Relaxed structures from a DFT study of ClF3 adsorbed on bare wurtzite ZnO(10-10)

They can include metastable forms and reference structures, such as a clean host or a free molecule. Learned potentials proposed many of the starting structures, and made any amorphous part.

A slab (ClF3O64Zn64), relaxed in r2SCAN+rVV10 with the first 64 atoms held:
132
Lattice="12.9027 0 0 0 10.3924 0 0 0 30" pbc="T T F"
O 1.611 1.972 5
O 4.837 1.972 5
O 8.062 1.972 5
O 11.288 1.972 5
O 1.611 7.168 5
O 4.837 7.168 5
O 8.062 7.168 5
O 11.288 7.168 5
Zn 1.607 0.163 5.344
Zn 4.833 0.163 5.344
Zn 8.059 0.163 5.344
Zn 11.284 0.163 5.344
Zn 1.607 5.359 5.344
Zn 4.833 5.359 5.344
Zn 8.059 5.359 5.344
Zn 11.284 5.359 5.344
Zn 3.224 2.578 5.815
Zn 6.45 2.578 5.815
Zn 9.675 2.578 5.815
Zn 12.901 2.578 5.815
Zn 3.224 7.774 5.815
Zn 6.45 7.774 5.815
Zn 9.675 7.774 5.815
Zn 12.901 7.774 5.815
O 3.22 4.541 5.964
O 6.446 4.541 5.964
O 9.671 4.541 5.964
O 12.897 4.541 5.964
O 3.22 9.737 5.964
O 6.446 9.737 5.964
O 9.671 9.737 5.964
O 12.897 9.737 5.964
O 0.003 1.941 7.765
O 3.228 1.941 7.765
O 6.454 1.941 7.765
O 9.68 1.941 7.765
O 0.003 7.137 7.765
O 3.228 7.137 7.765
O 6.454 7.137 7.765
O 9.68 7.137 7.765
Zn -0.001 5.179 7.878
Zn 3.225 5.179 7.878
Zn 6.45 5.179 7.878
Zn 9.676 5.179 7.878
Zn -0.001 10.376 7.878
Zn 3.225 10.376 7.878
Zn 6.45 10.376 7.878
Zn 9.676 10.376 7.878
Zn 1.616 2.556 8.675
Zn 4.841 2.556 8.675
Zn 8.067 2.556 8.675
Zn 11.293 2.556 8.675
Zn 1.616 7.752 8.675
Zn 4.841 7.752 8.675
Zn 8.067 7.752 8.675
Zn 11.293 7.752 8.675
O 1.612 4.53 8.758
O 4.838 4.53 8.758
O 8.064 4.53 8.758
O 11.289 4.53 8.758
O 1.612 9.726 8.758
O 4.838 9.726 8.758
O 8.064 9.726 8.758
O 11.289 9.726 8.758
O 1.614 1.938 10.558
O 4.837 1.94 10.564
O 8.065 1.936 10.563
O 11.293 1.94 10.564
Zn 1.613 5.17 10.621
Zn 4.846 5.162 10.631
Zn 8.065 5.152 10.648
Zn 11.283 5.162 10.631
O 1.614 7.134 10.556
O 4.827 7.133 10.565
O 8.065 7.127 10.563
O 11.304 7.133 10.565
Zn 1.613 10.355 10.635
Zn 4.846 10.356 10.637
Zn 8.065 10.35 10.641
Zn 11.283 10.356 10.637
Zn 6.451 2.582 11.447
Zn 9.68 2.582 11.447
Zn 6.447 7.771 11.446
Zn 9.684 7.771 11.446
Zn 0.01 2.563 11.461
Zn 3.218 2.563 11.461
O 0.008 4.53 11.533
O 3.219 4.53 11.533
Zn 0.018 7.797 11.462
Zn 3.21 7.797 11.462
O 6.453 9.73 11.547
O 9.676 9.73 11.547
O 3.23 9.753 11.538
O 12.9 9.752 11.538
O 6.447 4.542 11.561
O 9.683 4.542 11.561
O 0.012 7.149 13.349
O 3.216 7.149 13.349
O 0.004 1.944 13.367
O 3.223 1.944 13.368
O 6.454 1.939 13.358
O 9.676 1.939 13.358
Zn 3.309 5.21 13.395
Zn 12.82 5.209 13.394
O 6.444 7.13 13.361
O 9.686 7.13 13.361
Zn 6.449 5.168 13.518
Zn 9.681 5.168 13.518
Zn 0.006 10.343 13.488
Zn 3.22 10.343 13.488
Zn 6.455 10.363 13.495
Zn 9.675 10.363 13.495
Zn 4.843 2.733 14.001
Zn 11.287 2.733 14.001
Zn 8.065 2.751 13.986
Zn 8.065 7.942 13.977
Zn 4.829 7.956 13.984
Zn 11.302 7.956 13.984
Zn 1.613 2.559 14.174
O 1.613 4.575 14.229
Zn 1.614 7.881 14.234
O 4.822 4.551 14.325
O 8.065 4.562 14.323
O 11.308 4.551 14.325
O 1.613 9.748 14.297
O 4.841 9.769 14.307
O 8.065 9.754 14.307
O 11.289 9.769 14.307
F 1.615 6.732 15.899
Cl 1.61 4.829 16.105
F 1.605 2.932 16.168
F 1.606 4.92 17.844

A slab (ClF3O64Zn64), relaxed in r2SCAN+rVV10 with the first 64 atoms held:
132
Lattice="12.9027 0 0 0 10.3924 0 0 0 30" pbc="T T F"
O 1.611 1.972 5
O 4.837 1.972 5
O 8.062 1.972 5
O 11.288 1.972 5
O 1.611 7.168 5
O 4.837 7.168 5
O 8.062 7.168 5
O 11.288 7.168 5
Zn 1.607 0.163 5.344
Zn 4.833 0.163 5.344
Zn 8.059 0.163 5.344
Zn 11.284 0.163 5.344
Zn 1.607 5.359 5.344
Zn 4.833 5.359 5.344
Zn 8.059 5.359 5.344
Zn 11.284 5.359 5.344
Zn 3.224 2.578 5.815
Zn 6.45 2.578 5.815
Zn 9.675 2.578 5.815
Zn 12.901 2.578 5.815
Zn 3.224 7.774 5.815
Zn 6.45 7.774 5.815
Zn 9.675 7.774 5.815
Zn 12.901 7.774 5.815
O 3.22 4.541 5.964
O 6.446 4.541 5.964
O 9.671 4.541 5.964
O 12.897 4.541 5.964
O 3.22 9.737 5.964
O 6.446 9.737 5.964
O 9.671 9.737 5.964
O 12.897 9.737 5.964
O 0.003 1.941 7.765
O 3.228 1.941 7.765
O 6.454 1.941 7.765
O 9.68 1.941 7.765
O 0.003 7.137 7.765
O 3.228 7.137 7.765
O 6.454 7.137 7.765
O 9.68 7.137 7.765
Zn -0.001 5.179 7.878
Zn 3.225 5.179 7.878
Zn 6.45 5.179 7.878
Zn 9.676 5.179 7.878
Zn -0.001 10.376 7.878
Zn 3.225 10.376 7.878
Zn 6.45 10.376 7.878
Zn 9.676 10.376 7.878
Zn 1.616 2.556 8.675
Zn 4.841 2.556 8.675
Zn 8.067 2.556 8.675
Zn 11.293 2.556 8.675
Zn 1.616 7.752 8.675
Zn 4.841 7.752 8.675
Zn 8.067 7.752 8.675
Zn 11.293 7.752 8.675
O 1.612 4.53 8.758
O 4.838 4.53 8.758
O 8.064 4.53 8.758
O 11.289 4.53 8.758
O 1.612 9.726 8.758
O 4.838 9.726 8.758
O 8.064 9.726 8.758
O 11.289 9.726 8.758
O 8.044 1.92 10.53
O 11.293 1.935 10.549
O 8.057 7.119 10.548
O 4.862 1.945 10.572
O 1.604 1.961 10.597
Zn 4.847 5.143 10.642
Zn 8.055 5.146 10.629
Zn 11.296 5.142 10.64
Zn 1.612 5.15 10.633
O 1.614 7.131 10.556
O 4.837 7.124 10.556
O 11.307 7.119 10.552
Zn 1.614 10.382 10.643
Zn 4.853 10.368 10.649
Zn 11.28 10.363 10.643
Zn 8.064 10.351 10.654
Zn 9.679 7.745 11.426
Zn 0.004 7.792 11.436
Zn 3.229 7.789 11.431
Zn 6.452 7.781 11.439
Zn 3.26 2.567 11.496
Zn 9.648 2.559 11.454
Zn 12.861 2.559 11.527
O 0.009 4.524 11.525
O 3.222 4.534 11.518
O 6.455 4.508 11.506
O 9.673 4.527 11.493
O 3.225 9.746 11.543
O 9.683 9.691 11.52
O 0.001 9.751 11.55
Zn 6.486 2.536 11.561
O 6.451 9.73 11.558
O 9.635 1.881 13.241
O 6.457 7.014 13.312
O 9.68 7.016 13.312
O 0.02 7.106 13.339
O 3.211 7.103 13.335
O 3.259 1.954 13.4
O 6.539 1.96 13.422
Zn 9.643 5.033 13.445
Zn 3.232 5.128 13.447
Zn 3.261 0.004 13.501
Zn 6.473 0.039 13.546
O 12.813 1.958 13.461
Zn 6.492 5.026 13.45
Zn 12.899 5.13 13.454
Zn 9.672 10.381 13.475
Zn 12.868 10.391 13.5
Zn 8.067 7.817 13.93
Zn 4.87 7.852 13.93
Zn 11.266 7.851 13.945
Zn 1.618 7.954 13.948
Zn 1.6 2.688 13.997
O 1.615 4.524 14.249
O 4.837 4.536 14.206
O 11.296 4.527 14.198
O 8.077 9.623 14.173
O 4.86 9.665 14.215
O 11.271 9.665 14.237
O 1.613 9.77 14.249
Zn 4.906 2.649 14.339
Zn 11.134 2.636 14.33
O 8.066 4.423 14.266
Zn 8.191 2.525 14.568
F 9.839 2.438 15.734
F 5.213 2.006 16.073
Cl 7.102 1.139 16.486
F 8.545 0.349 16.871
